DFT results

Crystal  Symmetry  System  Functional  Remark  Ionization potential [eV]  expt.
ordered In0.25Al0.75P0.5Sb0.5  P3m1  (11-20) surface plane, 6.3 Å thick film  DFT-LDA  -  5.32  -
BeZnTe2  Cm  (010) surface plane, 4.1 Å thick film  HISS  -  6.29  -
ordered Cd0.6Zn0.4S0.4Se0.6  R3m  (11-20) surface plane, 8.2 Å thick film  HSEsol  -  6.44  -
ThZrTiO6  Cm  (010) surface plane, 5.8 Å thick film  HISS  -  7.64  -
BaMgSi  Pnma  (010) surface plane, 7.1 Å thick film  rMS-RPBEl  -  2.87  -
ordered Sn0.25Si0.25Ge0.5  Imm2  (110) surface plane, H-capped slab of thickness 3.9 Å  HSE  -  6.13  -
ordered Ga0.5Al0.5Se  -  atomically thin sheet  GGA-PBEsol  doubtful  5.61  -
Ag2AlBO4  I-4  (100) surface plane, 12.0 Å thick film  HSE12s  -  6.38  -
Cs2PdH2  Pnnm  (001) surface plane, 13.6 Å thick film  DFT-LDA  -  3.28  -
RbSrCl2Br  P4/mbm  (100) surface, 7.6 Å film  GGA-PBEsol  -  6.66  -
SbAsTe3  Pnma  atomically thin sheet, 3L  DFT-LDA  -  4.95  -
ordered Ga0.6Al0.4As0.4Sb0.6  I-4m2  (100) surface plane, 4.2 Å thick film  PBEsol+D3(BJ)  doubtful: the cells may differ in a second way, such as a distortion that only some of them made, so their differences needn't come from the stated change  4.83  -
Fr5HF4  I4/m  (001) surface plane, 12.3 Å thick film  HSE  -  3.79  -
Ga4AlN2P3  R3m  (11-20) surface plane, 7.2 Å thick film  r²SCAN  -  5.64  -
SrAl2Te4  P4/nbm  (100) surface plane, 12.3 Å thick film  r²SCAN  -  5.82  -
Ag2H2F5  Immm  (100) surface plane, 7.1 Å thick film  DFT-LDA  -  7.54  -
Mg2MnCl6  C2/m  atomically thin sheet, 2L  r²SCAN  -  6.90  -
Ra2GeO4  I4/mmm  (001) surface, 13.3 Å film  HSE  -  3.56  -
Sb2SeTe2  P2_1/m  atomically thin sheet, 2L  rVV10  -  5.14  -
RbNaO  P4/nmm  (100) surface plane, 6.1 Å thick film  SCAN  -  2.53  -
BaMg2P2O8  P-3  (10-11) surface plane, 4.0 Å thick film  HSE  -  7.49  -
HfSe3  P21/m  sheet, 2 layers  r2SCAN+D3(BJ)  -  5.57  -
Ta2S3  P2_1/m  (110) surface plane, 8.6 Å thick film  r2SCAN+SOC  -  3.42  -
Hf3PtS8  -  neutral vacant S site (Vac_{S}) (site 2 of 4) in a sheet, 36 atoms/cell  HSE  -  6.39  -
YAgSe2  P-3m1  (11-20) surface plane, 16.1 Å thick film  GGA-PBEsol  -  5.09  -
KCN  Cc  (010) surface plane, 10.9 Å thick film  HSE12  -  7.39  -
ordered Sn0.25Ge0.75  I-42d  (110) surface plane, H-capped slab of thickness 6.3 Å  HSE  -  4.89  -
rutile SnO2  -  (101) surface plane, 10.7 Å thick film  HSE  -  8.29  SnO2 (P42/mnm): ionisation energy 7.9 eV (valence band maximum relative to vacuum)
HfS  I4_1md  (100) surface plane, 11.8 Å thick film  r2SCAN+SOC  -  4.20  -
BaAl2Te4  P4/nbm  (101) surface plane, 10.5 Å thick film  N12  doubtful: the cells may differ in a second way, such as a distortion that only some of them made, so their differences needn't come from the stated change  4.92  -
Al2BAs3  Imm2  (100) surface plane, 11.2 Å thick film  LAK  -  5.46  -
Ba2AuP  R-3m  (11-20) surface, 18.5 Å film  mBEEF  -  3.39  -